Computed values

rev-vdW-DF2 predicts that the reaction AlClI* → AlCl* + I* on Al/Sc-terminated Al3Sc(111) has a breaking Al-I bond distance at the TS of 3.03 Å, a transition-state imaginary-mode wavenumber with immobile slab atoms, sign dropped of 63 cm⁻¹, a net adsorbate charge at the transition state from Bader analysis of -0.73 e and a ΔE_ZPE‡ for the forward reaction of -0.01 eV.

rev-vdW-DF2 gives the transfer of a single iodine atom from adsorbed Al(N(CH3)2)I2 to the aluminum-terminated Al3Ti(110) surface leaving adsorbed Al(N(CH3)2)I a breaking Al-I bond distance at the TS of 3.31 Å, a transition-state imaginary-mode wavenumber with immobile slab atoms, sign dropped of 22 cm⁻¹, a net adsorbate charge at the transition state from Bader analysis of -1.22 e and a ΔE_ZPE‡ for the forward reaction of -0.01 eV.

rev-vdW-DF2 predicts that Al–I scission in adsorbed [MeC(NMe)2]AlI yielding surface-bound [MeC(NMe)2]Al and I fragments on Al/Ir-terminated IrAl(110) (Me-amd: N,N'-dimethylacetamidinate) has a breaking Al-I bond distance at the TS of 3.11 Å, a transition-state imaginary-mode wavenumber with immobile slab atoms, sign dropped of 32 cm⁻¹, a net adsorbate charge at the transition state from Bader analysis of 0.81 e and a ΔE_ZPE‡ for the forward reaction of -0.01 eV.

rev-vdW-DF2 predicts that the reaction AlI3* → AlI2* + I* on Al/Ni-terminated NiAl(110) precovered with 12.8 Al per nm² (0.94 nm² cell) has a breaking Al-I bond distance at the TS of 3.40 Å, a transition-state imaginary-mode wavenumber with immobile slab atoms, sign dropped of 107 cm⁻¹, a net adsorbate charge at the transition state from Bader analysis of -1.26 e and a ΔE_ZPE‡ for the forward reaction of -0.01 eV.